{"formula": "Mg3CaP2N6", "sg": "No. 1", "xc": "PET-OMat-S (machine-learned potential)", "arithmetic mean of the Voigt and Reuss shear moduli [GPa]": 78.75, "E_VRH [GPa]": 198.8, "Poisson's ratio (Voigt–Reuss–Hill average)": 0.262, "polycrystalline longitudinal sound velocity [km s⁻¹]": 8.953, "S-wave velocity of the polycrystalline material [km s⁻¹]": 5.084, "θD from elastic constants [K]": 740.0}